First-principles data

1. ScTi3As2 in I4mm, neutral As-on-Ti antisite (5-fold site), 30-atom cell: AM05 density of states N(E) averaged over approximately E_F ± 0.4 eV 0.853 states/eV per atom
2. TiMoN in P4/nmm: MVS density of states N(E) averaged over approximately E_F ± 0.4 eV 0.534 states/eV per atom